Simulation summary

GGA-PBEsol run on Pb2PdCl6 (P21/c), (001) surface, 8.1 Å film finished: E_vac − E_CBM = 4.75 eV
HISS run on orthorhombic CuLi4NCl2 (Immm, #71), (010) facet, 14.7 Å thick film finished: E_vac − E_CBM = 1.31 eV
GGA-PBEsol run on monoclinic TlThTe2Br (P21/m, #11), (010) facet, 8.9 Å thick film finished: E_vac − E_CBM = 3.76 eV
HSE run on tetragonal PtSnO4 (I41md, #109), (110) facet, 6.9 Å thick film finished: E_vac − E_CBM = 6.26 eV